Simulation summary

| Compound | Space group | System | Method | Result |
|---|---|---|---|---|
| MoMn$_3$Pd$_{12}$ | P4/mmm | at 3 GPa | PET-OMat-S (machine-learned potential) | volume 14.8 Å³ per atom |
| Hf$_3$Zr$_2$TiPd$_6$ | Cmm2 | - | PET-MAD-S 1.6 (machine-learned potential) | bulk modulus 112 GPa |